First-principles data

Crystal & Symmetry & Case & Method & Energy of formation [eV/atom] & observed \\
\hline
Pb5Hf4ZrO15 & R3c & - & r2SCAN & -2.75 & - \\
CdPdF6 & R-3 & - & r2SCAN+rVV10 & -1.90 & - \\
Zn3Al2P4 & P-42c & - & r2SCAN & -0.38 & - \\
Cd2OS & I-42d & - & r2SCAN & -0.96 & - \\
Mg2Ti5N8 & C2/m & - & r2SCAN & -1.59 & - \\
K3Ti8O8N4 & P-3m1 & - & r2SCAN & -2.51 & - \\
KZn4P3 & Cmcm & - & r2SCAN & -0.42 & - \\
Cs2MgSiS4 & Fddd & - & HSE06 & -1.36 & - \\
Ti2Nb3O7(PO4)3 & P2/c & - & r2SCAN & -2.80 & - \\
Ca3La5N7 & R3m & - & r2SCAN & -1.27 & - \\
Nb2Ga2GeSi & Cmcm & - & r2SCAN & -0.32 & - \\
LuCo & Pm-3m & - & r2SCAN & -0.21 & - \\
RbHf4B2BiSe2 & P6_3/mmc & - & r2SCAN+rVV10 & -0.98 & - \\
9R-BaRuO3 & R-3m & - & r2SCAN & -2.04 & - \\
Ca3Mo2O9 & Pnma & - & r2SCAN & -2.73 & - \\
half-Heusler TiIrSb & F-43m & - & r2SCAN+rVV10 & -0.92 & - \\
K2B5C4N3 & Amm2 & - & r2SCAN+rVV10 & -0.56 & - \\
Zn2SiS4 & C2 & - & r2SCAN & -0.83 & - \\
Ti2Ta2C2Bi & P6_3/mmc & - & r2SCAN & -0.61 & - \\
ordered TiGe0.5Si1.5 & Pmma & - & r2SCAN & -0.51 & - \\
ordered Zr0.8Ti0.2C & R-3m & - & PBEsol & -0.88 & - \\
Pb3Ir3O11 & Pn-3 & spin-restricted & r2SCAN & -0.99 & - \\
HgIn4Ge4Si5As6 & Cc & - & r2SCAN & -0.09 & - \\
Ag2ScIn2TaS8 & P222_1 & - & r2SCAN+rVV10 & -0.98 & - \\
UO2(SO4) & P21/c & - & r2SCAN+rVV10 & -2.38 & formation enthalpy -1845.6 kJ/mol (β, 298.15 K, solution calorimetry) \\
Ti3Cd2B4 & P-3m1 & - & PBEsol & -0.77 & - \\
Mg3Rh2Pd2Bi & P4/nmm & - & r2SCAN & -0.45 & - \\
SiS2 & Pn-3m & - & HSE06 & -0.72 & SiS2 (Ibam): formation enthalpy -250.6 kJ/mol (298 K) \\
Mg4(SO4)3(SeO4) & P-4m2 & - & r2SCAN & -1.91 & - \\
Mg4TiO5 & I4/mmm & - & r2SCAN & -2.83 & - \\
Sc2Cr3N6 & P6_3/mcm & - & r2SCAN & -1.03 & - \\
ZnMo2O4 & C2/c & - & r2SCAN+U & -1.77 & - \\